Simulation summary

| Crystal | Case | Theory | Remark | log10 of the reactive sticking coefficient at 300 °C, neglecting site blocking by the layer |
|---|---|---|---|---|
| reaction Ru(Me-amd)2(CO)2* → Ru(CH3NC(CH3)NCH2)(Me-amd)(CO)2* + H* on Ru(0001) precovered with 10.1 H per nm² | 1.59 nm² cell, Me-amd: N,N'-dimethylacetamidinate | harmonic transition-state theory on RPBE//rev-vdW-DF2 | a stray imaginary mode, so a lower structure may lie near; the search may have missed a lower arrangement of the layer; may be too fast, as any rise to the separated fragments isn't counted | -21.6 |